First-principles data

Crystal & Case & Functional & Remark & Stable charge with the Fermi level at the VBM of amorphous InGaZnO4 [e] & Stable charge with the Fermi level at the CBM of amorphous InGaZnO4 [e] \\
\hline
nitrogen substituting for oxygen near the interface of amorphous Al$_2$O$_3$ on amorphous InGaZnO$_4$ & distance from interface 2 into the amorphous InGaZnO$_4$: 6.6 Å & r2SCAN meta-GGA & one site in one model; shallow levels aren't counted; includes a wider rearrangement of the stack; a more oxidized form may be more stable & 5 & -1 \\